With r²SCAN, we obtain for CoNiPI (P3m1) a mean Fermi velocity of 3.155 10⁵ m/s.